Computed values

At the r²SCAN+rVV10 level, a-Hf₂₅Si₆.₄Al₂.₄O₆₆.₃ (remark: a learned potential made the glass) shows a density of 7.47 g/cm³.